Calculated properties

Compound, Space group, System, Method, Remark, Result
α-cristobalite SiO2(101) slab bearing 4.9 single silanols (≡Si-OH) per square nanometer of surface, -, "band of the symmetric N-C stretch of CH3 bonded to N (mixed with the torsion of OH bonded to Si; Si-O stretch of OH bonded to Si; the lower in wavenumber of 2 such; one mode per cell) at the reacting site after the step O-H* + SiMe2(NMe2)2 → O-SiMe(NMe2)2* + CH4, 1.6 nm² surface cell", rev-vdW-DF2, such values missed their lab check in r2SCAN+rVV10; the product may have lower forms, harmonic wavenumber 923 cm-1
bixbyite In2O3, Ia-3, "O(i)-Mo(In), charge +1, C1 symmetry, local vibrational mode: the 5th highest of 6, mostly of atoms other than the defect's O", r2SCAN meta-GGA, "its lab check passed, but had no case like this; may lie within the host's longitudinal optical band", harmonic wavenumber 654 cm-1; harmonic wavenumber (¹⁸O in place of ¹⁶O at the defect's O) 651 cm-1
α-GaN, -, "Be(Ga)-B(Ga), charge 0, Cs symmetry, local vibrational mode: the 2nd highest of 11, shared by the defect's Be and B", r2SCAN meta-GGA, -, harmonic wavenumber 791 cm-1; harmonic wavenumber (¹⁰B in place of ¹¹B at the defect's B) 796 cm-1
"hydroxylated α-Al2O3(0001), with 15.3 bridging OH per nm²", -, "gain peak (mostly the O-H stretch of weakly hydrogen-bonded OH bonded to two Al) in the infrared difference spectrum (after less before, reacting groups only, field normal to the surface, 20 cm-1 line width) of the step O-MoCl4* + H2O → O-MoCl3(OH)* + HCl (earlier: MoCl5 binds at O-H and loses Cl as HCl), 1.4 nm² cell", r2SCAN+rVV10, such values missed their lab check in r2SCAN+rVV10; the product may have lower forms, harmonic wavenumber 3797 cm-1
alpha-Ge, -, "P(Ge)-Al(Ge), at the measured lattice, charge 0, C3v symmetry, local vibrational mode: the 2nd highest of 3, 2-fold degenerate", RPBE, -, "harmonic wavenumber (64-site cell, one k-point) 375 cm-1"
"Si(111), with one H on each top Si atom", -, "band of the antisymmetric Si-C stretch of CH3 bonded to Si (mixed with the rock of CH3 bonded to Si; 2 modes per cell) at the reacting site after the step Si-H* + SiMe3(NMe2) → Si-SiMe3* + HNMe2, 1.2 nm² cell", rev-vdW-DF2, the product may have lower forms, harmonic wavenumber (intensity-weighted mean) 675 cm-1
bare Mo(110) surface, -, "band of the wag of NH2 bonded to two Mo (mixed with the twist of NH2 bonded to two Mo; the higher in wavenumber of 2 such; one mode per cell) at the reacting site after the step N2H4 → NH2* + NH2* (N2H4 dissociates at its N-N bond), 1.1 nm² surface cell", DFT (PBEsol), such values missed their lab check in r2SCAN+rVV10; the product may have lower forms, harmonic wavenumber 744 cm-1
4H-SiC, -, "C(i)-As(Si), 4H polytype, charge 0, Cs symmetry, local vibrational mode: the 2nd highest of 2, mostly of atoms other than the defect's C, in a phonon gap", RPBE at r2SCAN's lattice, "its lab check passed, but had no case like this", harmonic wavenumber 711 cm-1
monoclinic ZrO2, P21/c, "Y(Zr)-C(O), charge +2, at a 3-fold site of O, C1 symmetry, local vibrational mode: the highest of 2, mainly a stretch of O-C", RPBE at r2SCAN's lattice, "its lab check passed, but had no case like this", harmonic wavenumber 1050 cm-1
a-InGaZnO4 with 6.9 surface OH sites per nm², -, "band of the O-H stretch of OH bonded to Ga and In (2 modes per cell) at the reacting site before the step O-H* + O-AlCl2* → (O)2AlCl* + HCl (earlier: AlCl3 monomer binds at O-H and loses Cl as HCl), 1.2 nm² surface cell", rev-vdW-DF2, "such values missed their lab check in r2SCAN+rVV10; one small patch, and a learned potential made the glass; other bonds also changed, which the equation doesn't show", harmonic wavenumber (intensity-weighted mean) 3623 cm-1
pristine (0001) face of beta-Si3N4, -, "band of the C-H stretch of CH3 bonded to N (the lower in wavenumber of 2 such; one mode per cell) at the reacting site after the step SiMe3(NMe2) → SiMe3* + NMe2*, 1.5 nm² surface cell", r2SCAN+rVV10, such values missed their lab check in r2SCAN+rVV10; the product may have lower forms, harmonic wavenumber 2952 cm-1; anharmonic wavenumber (Morse estimate) 2815 cm-1; harmonic wavenumber with D in place of H 2127 cm-1
polar orthorhombic HfO2, Pca21, "O(i)-H(i), charge -1, at a 3-fold site of O, C1 symmetry, local vibrational mode: the 2nd highest of 3, a bend or wag of H across its bond to O", PBEsol at r2SCAN's lattice, -, harmonic wavenumber 1114 cm-1